InGaZnO4 (amorphous, low density, 4.75 g/cm³), O atom (bonded to 1 In, 1 Ga and 1 Zn; 3.41 Å from the defect) at an O vacancy holding one H (charge -1; as H on metal; the missing O was bonded to 2 In and 1 Ga; nearest metals Ga at 1.6 Å, In at 2.3 Å, Ga at 3.3 Å, In at 3.6 Å and In at 3.7 Å); LAK on r²SCAN geometries (remark: such values missed their lab check; a learned potential made the glass; metals trap two of the electrons, and in HSE06 such forms are almost never as stable as charge +1); oxygen-17 quadrupolar coupling C_Q 4.43 MHz